Simulation summary

formula; space group; method; result
YAlCO; P63mc; HSE06; computed band gap 2.20 eV
Hg2Ru2O7; Fd-3m; r2SCAN; "shear modulus μ 83 GPa; Young's modulus E 216 GPa"